Calculated properties

compound & space group & case & functional & remark & result & observed \\
\hline
ordered Cd₀.₆Zn₀.₄S & Imm2 & - & HSE06 hybrid DFT & - & calculated maximum gap around the Fermi energy 2.450 eV; calculated energy gap between occupied and unoccupied states 2.450 eV & - \\
FeIr5 & Cmmm & neutral Ir vacancy (site 2 of 3), 48-atom cell, Ir-rich & DFT (PBEsol) & - & E_form 2.09 eV & - \\
SnGe₂ & Cm & Sb_Sn center (next to 1 Ge and 3 Sn), site fraction 1/12 & AM05 & - & DOS near EF (about ±0.4 eV) 0.205 states/eV per atom & - \\
GeBi₂Te₄ & R3̄m & - & rev-vdW-DF2 & - & calculated maximum gap around the Fermi energy 0.510 eV; calculated energy gap between occupied and unoccupied states 0.510 eV & band gap = 0.18 eV \\
(100) Ti₂NiAl surface & I4/mmm & 6.2 Å thick & HSEsol & doubtful: it includes the strain energy of another functional's geometry & surface energy 2.10 J/m² & - \\
WNi2Cu & P4/mmm & - & HSE06 hybrid DFT & - & calculated energy band gap 0.00 eV & - \\
Ag₄Al₃ & R3 & Hᵢ (q = 0) center, in the silver-rich limit, using a cell of 28 atoms & PET-OMat-S (machine-learned potential) & - & E_form 0.68 eV & - \\
VCrRu₁₀ & P1 & - & SOGGA & - & average volume per atom 13.0 A^3/atom & - \\